1. indium hafnium chloride (In₂HfCl₆) (P3̄m1, No. 164): SCAN+rVV10 reciprocal of the direction-averaged inverse hole effective mass 0.896 m0
2. K₃Rb₃H₄Br₂ (C2, No. 5): r²SCAN+D4+SOC (remark: doubtful) reciprocal of the direction-averaged inverse hole effective mass 3.227 m0